{"formula": "PdSbO4", "sg": "Cmmm, orthorhombic", "xc": "r2SCAN", "states at Fermi level [per eV per atom]": 0.188}
{"formula": "dysprosium titanate (Dy2Ti2O7)", "sg": "Fd-3m, cubic", "lab value": "density 6870 kg/m³", "xc": "r2SCAN", "density [g/cm³]": 6.90, "energy above competing phases [meV/atom]": 14}
{"formula": "Li8PbCd3Sn4S15", "sg": "Pm, monoclinic", "xc": "r2SCAN", "density [g/cm³]": 3.52, "cohesive energy [eV/atom]": 3.40}
{"formula": "LiAlSi2As4", "sg": "I-4, tetragonal", "xc": "the study of doping limits (r²SCAN, against HSE06's band edges)", "p-type doping limit above the valence-band top [eV]": 0.46, "n-type doping limit below the conduction-band bottom [eV]": 0.53, "lower doping limit [eV]": 0.46}